Computed values

compound & space group & case & functional & remark & result \\
\hline
a single Ta adatom on bare Ge(100), with buckled dimers (p(2×2)) & - & including any reaction with the surface & GGA-PBEsol & the same calculation in r2SCAN+rVV10 missed its lab check; may include a change of the surface itself; an atom lies within the surface; it reacts with the surface, and a lower structure may well be missing & binding energy relative to the free atom (positive = bound) 8.09 eV \\
amorphous In-Ga-O with In:Ga = 3:1 & - & In atom (bonded to 5 O and 1 H; to 6 O without the defect; 2.36 Å from the defect) at an O vacancy with one H 3.6 Å away (charge -1; as H on metal; the missing O was bonded to 3 In and 1 Ga; the metals nearest to the vacant site are Ga at 1.3 Å, In at 1.7 Å, In at 2.6 Å, In at 2.6 Å and In at 3.7 Å) & HSE06 on r2SCAN geometries & such values missed their lab check, which had only other elements; a learned potential made the glass; metals trap two of the electrons, and in HSE06 such forms are almost never as stable as charge +1 & ¹¹⁵In quadrupolar coupling constant C_Q 176 MHz \\
polar Pca2₁ HfO$_2$ containing Gd on 6.25% of cation sites together with compensating O-site vacancies on 1.56% of O sites & - & ε = -2% (biaxial), (001) film, Hf$_{30}$Gd$_2$O$_{63}$ SQS supercell, uniform P reversal, spacer and polar layers trading places & r2SCAN+rVV10 & not checked against measurements & transition-state energy for polarization switching, relative to the initial polar state 72.1 meV per formula unit; ΔE(reversed − initial), same dopant site occupancy 25.4 meV per formula unit; P$_{sp}$ (half the switching charge along c) 55.3 μC/cm2 \\
Mo & Im-3m & Ru-N pair (Ru on Mo's site and interstitial N), 108-site supercell, 2.17 Å apart, sharing 4 host neighbours, N beside 5 Mo & RPBE on rescaled r2SCAN geometries & not checked against measurements; the interaction reaches far, so further shells and periodic images may matter & E$_{bind}$ (> 0 attractive, < 0 repulsive) -0.104 eV \\
Na-Ga co-doped h-BN-like ZnO (8.33% Na, 8.33% Ga of cation sites), constrained to be planar & - & zero external stress, random alloy modelled by one Zn$_{40}$Na$_4$Ga$_4$O$_{48}$ SQS & HSE06 on r2SCAN+rVV10 geometries & this method missed its lab check & theoretical energy band gap (counting any defect levels) 2.48 eV \\
hydroxylated wurtzite ZnO(0001) with a bridging OH density of 5.6 × 10¹⁴ cm⁻² & - & surface Zn atom (bonded to 4 O; 1.3 Å below the adsorbate-free surface's top heavy atom; Zn-O 1.98 to 2.10 Å) beside the adsorbed product of the step OH* + AcOH → OAc* + H2O, 0.92 nm⁻² coverage & r2SCAN ΔSCF on r2SCAN+rVV10 geometries & the slab has an unscreened polarization field; the slab's own field lowers the top's lines by roughly 0.2 eV against the substrate's; its calibration, in a metal, may not carry over; the product may have lower forms & binding energy E$_b$ of the zinc 2p3/2 level with respect to the vacuum level of the surface without adsorbates (calibrated to one measured line) 1024.82 eV \\
single Sc atom on freestanding monolayer 1H-WS$_2$ with an O_S substitutional defect in the upper face & - & adsorption from the upper side, relaxed & r2SCAN+rVV10 & this method missed its lab check & z − z$_{mid}$, with z$_{mid}$ the mid-plane of the sheet 2.38 angstrom \\
θ-Al2O3 & C2/m & N on O's site next to Si on Al's site, charge +1, spin 1/2, on the Al site with 4 O at a mean 1.77 Å and the O site with 3 Al at a mean 1.79 Å, about C1 symmetry, nucleus: O with 3 Al at 1.76 to 1.86 Å, 2.89 Å from the atom with the most spin & PBEsol on HSE06 geometries & - & isotropic ¹⁷O HFCC -1.12 MHz; A$_{dip}$(¹⁷O) (A∥ = A$_{iso}$ + 2A_dip) -5.14 MHz; ¹⁷O quadrupole coupling constant 3.33 MHz; ∫(ρ↑ − ρ↓) dV over the atom's Voronoi cell 0.030 electrons \\
bare TiN(111), ending in Ti & - & surface Ti atom (bonded to 3 N, and to O of the adsorbate; level with the adsorbate-free surface's top heavy atom; one of 6 alike) beside reacted RuO4 (split into Ru (on Ti) and 4 × O (on Ti)), coverage 1.08 per nm² & r2SCAN on r2SCAN+rVV10 geometries & other products may be lower & Bader effective charge of titanium in the ground state 1.36 e; Ti Bader charge (core-hole state, incl. hole charge) 0.98 e; CLS_max − CLS_min for Ti 2p3/2 over like atoms (initial state) 0.19 eV \\
amorphous oxide with a metal composition of In:Ga:Zn = 10:1:1 & - & O atom (bonded to 3 In; 2.36 Å from the defect) at interstitial H (charge -1; as a hydroxyl; nearest metals In at 2.7 Å, In at 2.8 Å, Zn at 2.9 Å, In at 3.2 Å and In at 3.3 Å) & HSE06 on r2SCAN geometries & such values missed their lab check; a learned potential made the glass; it may ionize in a larger cell; metals trap two of the electrons, and in HSE06 such forms are almost never as stable as charge +1 & oxygen-17 quadrupolar coupling C_Q 4.23 MHz \\
[Ca(C$_{10}$H$_{12}$N$_2$O$_8$)(H$_2$O)$_2$]²⁻ anion in water & - & dodecahedral, singlet, ligand bound by 2 amine N and 4 carboxyl O; ligand, in any protonation state: ethylenediaminetetraacetate & ωB97M-V/SMD//B3LYP-D4 with no outer waters & - & orbital energy of the HOMO -8.990 eV; LUMO energy (may be a diffuse state) 0.753 eV; implicit-solvent free energy of solvation -774.6 kJ/mol; dipole moment relative to the centre of mass 4.44 D \\
Sn:Hf$_{0.5}$Zr$_{0.5}$O$_2$ in the non-polar Pbcn phase, 6.25% Sn on cation sites & - & in-plane cell vectors of the polar phase's (111) plane scaled by +2% biaxial strain, own orientation of lowest energy, one special quasi-random Hf$_{15}$Zr$_{15}$Sn$_2$O$_{64}$ cell & GGA-PBEsol & not checked against measurements & minimum pseudocubic lattice parameter 5.016 angstrom; median of the three pseudocubic lattice parameters 5.182 angstrom; max(a$_{pc}$, b$_{pc}$, c$_{pc}$) 5.533 angstrom \\
polar Pca2₁ ZrO$_2$ containing Ga on 6.25% of cation sites together with compensating O-site vacancies on 1.56% of O sites & - & in-plane cell vectors of the polar phase's (111) plane scaled by +3% biaxial strain, own orientation of lowest energy, one special quasi-random Zr$_{30}$Ga$_2$O$_{63}$ cell & r2SCAN+rVV10 & the best-oriented polar phase is strongly distorted & effective coordination number (ECN) of Ga 4.9; mean bond length of gallium atoms 1.965 angstrom; effective coordination number (ECN) of Zr 6.4; mean bond length of zirconium atoms 2.141 angstrom; effective coordination number (ECN) of O 3.2; mean bond length of oxygen atoms 2.132 angstrom \\
CdI2-type hafnium disulfide & - & Ir$_{Hf}$, atoms exchanged with reservoirs of the pure elements & r2SCAN+rVV10 with HSE06 band edges & not checked against measurements & energy of defect formation with the Fermi level at the gap centre 4.86 eV; preferred defect charge q with the electron chemical potential at mid-gap -1 e \\
amorphous In-Ga-Zn oxide (In:Ga:Zn = 1:3:2) & - & O atom (bonded to 2 Ga and 1 Zn; 3.91 Å from the defect) at an O vacancy with one H 3.9 Å away (charge -1; as H on metal; the missing O was bonded to 1 Ga and 3 Zn; the metals nearest to the vacant site are Ga at 1.6 Å, Zn at 1.6 Å, Ga at 2.0 Å, Ga at 3.2 Å and Ga at 3.3 Å) & LAK on r2SCAN geometries & such values missed their lab check; a learned potential made the glass; it may ionize in a larger cell; metals trap two of the electrons, and in HSE06 such forms are almost never as stable as charge +1 & oxygen-17 quadrupolar coupling C_Q 5.58 MHz \\
beta-silicon carbide & - & W$_{Si}$, 3C polytype, charge 0, spin 1, about Td symmetry, nucleus: Si with 4 C at 1.88 to 1.89 Å, 5.35 Å from the atom with the most spin, mean of 12 alike & r2SCAN on HSE06 geometries & the isotropic part lacks core polarization & isotropic hyperfine constant a(²⁹Si) -1.34 MHz; anisotropic ²⁹Si hyperfine constant b (A∥ = a + 2b) -0.08 MHz \\
(110) face of GaP, otherwise bare & - & reaction AsH2C(CH3)3(g) + CH3* → AsHC(CH3)3* + CH4(g) (exchange with a surface group; the molecule's H atom bonds to the surface group's C atom, and the rest of the molecule stays on the surface) at a surface Ga atom, H on an adjacent P atom, 1.25 nm² surface cell & transition-state theory on HSE06-D3(BJ)//r2SCAN+rVV10 & not checked against measurements & log_10 k(400 °C) for barrier crossing by the adsorbed reactant (k in s⁻¹) -0.3; log_10 k(550 °C) for barrier crossing by the adsorbed reactant (k in s⁻¹) 2.0; log_10 k(700 °C) for barrier crossing by the adsorbed reactant (k in s⁻¹) 3.6 \\
amorphous Si$_2$N$_2$O with NH$_2$, OH and NH surface densities of 1.7, 3.4 and 3.4 nm⁻², respectively & - & etch step (*N)(*O)2Si(NH2) + HF(g) → (*N)(*O)2SiF + NH3(g) (HF replacing NH2), at the silicon atom that originally has 1.63 and 1.64 Å Si-O bonds and 1.71 and 1.72 Å Si-N bonds, losing the 1.71 Å bond, 1.18 nm² per cell & r2SCAN+rVV10 & its edge-sharing tetrahedra may be unusually reactive; one patch of a glass that a learned potential made; one site of one small amorphous model; the surface is metastable, as it has a lower form & highest occupied energy level of the slab relative to vacuum after the reaction step and removal of any gaseous product -5.93 eV; E$_{LUMO}$ − E$_{vac}$ of the slab (after the step, any gaseous product desorbed) -1.45 eV; outward dipole difference per cell, μ$_{final}$ − μ$_{initial}$, between the surfaces after and before the step, with any gaseous product desorbed -0.22 e Å \\
reactant complex of the gas-phase protolysis Ru(Me-amd)2(CO)2 + (CH3)2NNH2 → Ru(CH3N(CH3)NH)(Me-amd)(CO)2 + HMe-amd & - & singlet; HMe-amd: N,N'-dimethylacetamidine, Me-amd: N,N'-dimethylacetamidinate & PW6B95-D3(BJ)//ωB97X-D3(BJ) & not checked against measurements & H(298 K) − ΣH(free reactants, 298 K) -18.2 kJ/mol \\
the reaction Ni(CH3CH(CH2)NCHCHNCH(CH3)CH3)* → Ni* + CH3CH(CH2)NCHCHNCH(CH3)CH3* on Al-terminated NiAl(100) & - & - & optB88-vdW//rev-vdW-DF2 & the same calculation in rev-vdW-DF2 missed its lab check & barrier height from the adsorbed reactant to the transition state 1.01 eV \\
amorphous Si$_3$N$_4$ bearing 4.3 NH$_2$ groups and 4.3 NH groups per square nanometer & - & C atom (in a molecule with no bond to the surface; bonded to 2 O and C) of intact adsorbed acetic acid, 0.86 nm⁻² coverage & r2SCAN on r2SCAN+rVV10 geometries & one small patch, and a learned potential made the glass; the surface is metastable, as it has a lower form & Bader effective charge of carbon in the ground state 1.63 e \\
amorphous oxide with a metal composition of In:Ga:Zn = 3:2:1 & - & O atom (bonded to 3 In and 1 Ga at 1.85 to 2.35 Å), sample 5, generated by quenching, no defect introduced & r²SCAN & such values missed their lab check; a learned potential made the glass & oxygen-17 quadrupolar coupling C_Q -2.72 MHz; asymmetry parameter η of the electric field gradient tensor 0.69 \\
Ru(CO)$_4$ adsorbed on NH-precovered Ru(0001) with 7.9 NH per nm² & - & surface cell area 1.02 nm² & optB88-vdW//rev-vdW-DF2 & the same calculation in rev-vdW-DF2 missed its lab check on clean surfaces; a ligand is bound by another atom than usual; the layer rearranges into a higher form than its reference, and a lower one may exist & adsorption energy, with more negative values meaning stronger binding -3.19 eV \\
diamond cubic silicon & Fd-3m, cubic & N$_{i}$–Bi$_{Si}$ center, charge +1, spin 1/2, about Cs symmetry, nucleus: Si with 1 N at 1.76 Å and 3 Si at 2.33 to 2.41 Å, 3.08 Å from the atom with the most spin & PBEsol on HSE06 geometries & sensitive to the k-mesh; the isotropic part lacks core polarization & isotropic hyperfine constant a(²⁹Si) -50.7 MHz; anisotropic ²⁹Si hyperfine constant b (A∥ = a + 2b) -2.86 MHz \\
product complex of the gas-phase reaction Hf(MeCp)2(CH3)2 + SiH(NH2)3 → HfH(MeCp)2(CH3) + Si(CH3)(NH2)3 & - & singlet; second reactant: a molecular model of a hydride on nitride; surface modeled: silicon nitride & ωB97M-V//ωB97X-D3(BJ) & not checked against measurements & H(298 K) − ΣH(free reactants, 298 K) -55.4 kJ/mol \\
Ti(N(CH3)2)2Cl2 adsorbed on Si-terminated C49-TiSi2(021) (axes a < c < b) & - & - & rev-vdW-DF2 & some starts fell apart, so it may be short-lived & shortest Ti-Si distance (adsorbate Ti, surface Si) 2.65 angstrom; shortest bond between an Ti atom of the adsorbate and an Ti atom of the surface 2.95 angstrom; shortest N-Si distance (adsorbate N, surface Si) 1.89 angstrom; shortest Cl-Si distance (adsorbate Cl, surface Si) 2.45 angstrom; shortest Cl-Ti distance (adsorbate Cl, surface Ti) 2.72 angstrom; titanium–nitrogen bond length in the adsorbate 2.10 angstrom \\
Ti$_3$AlC(001)/m-HfO$_2$(001)/Ti$_3$AlC(001) MIM structure & - & Ti atom (bonded to 2 C at 2.02 Å, 1 O at 2.05 Å and 2 Al at 2.83 to 2.91 Å; bonded to the added O; 2.2 Å into the electrode from the electrode's other outer plane) at interstitial O (4.1 Å into the electrode from the electrode's outer plane) in a stack & r²SCAN & one small model of the interface; the stack's own moments are left out & Bader atomic charge Q$_B$(Ti) in the electronic ground state 1.37 e \\
α-cristobalite SiO$_2$(101) slab with single (Q3) silanols at a coverage of 4.9 nm⁻² & - & Ta atom (in Cl3H2NTa; bonded to N and 3 Cl, and to 2 O of the surface) of the adsorbed product of the step O-TaCl4* + NH3 → O-TaCl3(NH2)* + HCl (earlier: TaCl5 binds at O-H and loses Cl as HCl), 0.61 nm⁻² coverage & r2SCAN ΔSCF on r2SCAN+rVV10 geometries & not checked against measurements; the product may have lower forms; less sure for a transition metal in a compound & tantalum 4f7/2 core-electron binding energy shift (ΔCEBE) from Ta bonded to 5 Cl in gaseous TaCl$_5$ -1.12 eV; initial-state component of the Ta 4f7/2 binding energy shift with respect to Ta coordinated by 5 Cl atoms in gaseous TaCl$_5$ -0.56 eV; electronic relaxation part of the tantalum 4f7/2 XPS shift, referenced to Ta attached to 5 Cl in TaCl$_5$ vapour -0.56 eV \\
(10-10) face of AlN, otherwise bare & - & reaction GaCl2* + H* → GaCl* + HCl(g) (elimination from an adsorbed fragment; the group's Cl leaves with the other site's H) at two bonded surface atoms (Al-H and N-GaCl2), 1.23 nm² supercell & r2SCAN+rVV10 & not checked against measurements; the surface rearranged as it relaxed & energy of reaction including desorption of the gaseous product 1.22 eV \\
amorphous In-Ga-O with In:Ga = 1:2 & - & O atom (bonded to 1 In and 2 Ga; 2.85 Å from the defect) at an O vacancy (charge 0; the missing O was bonded to 1 In and 2 Ga; nearest metals In at 1.7 Å, Ga at 1.8 Å, Ga at 2.8 Å, Ga at 3.1 Å and In at 3.3 Å) & LAK on r2SCAN geometries & such values missed their lab check; a learned potential made the glass; includes a lasting rearrangement of the glass & oxygen-17 quadrupolar coupling C_Q 4.89 MHz \\
reaction Sc(N(CH3)2)3* → Sc(N(CH3)2)2* + N(CH3)2* on Al/Sc-terminated Al3Sc(111) precovered with 15.3 Al per nm² & - & surface cell area 2.03 nm² & harmonic transition-state theory on RPBE//rev-vdW-DF2 & the surface itself rearranges; only an estimate, as no saddle converged; may be too fast, as any rise to the separated fragments isn't counted & log10 of the reaction probability per gas-surface collision at 300 °C 0.0 \\
Al$_3$Hf & I4/mmm, tetragonal & unsupported (112) film with a thickness of 0.47 nm, made, Al3Ti-type (D0₂₂), 2 atomic layers, at 300 K, current direction [1-10] & RPBE on rescaled r2SCAN geometries & not checked against measurements & width-normalized ballistic conductance at ΔE$_F$ = -0.2 eV 3.62 G₀/nm; width-normalized ballistic conductance at ΔE$_F$ = -0.1 eV 2.87 G₀/nm; width-normalized ballistic conductance at ΔE$_F$ = +0.1 eV 2.45 G₀/nm; width-normalized ballistic conductance at ΔE$_F$ = +0.2 eV 2.55 G₀/nm \\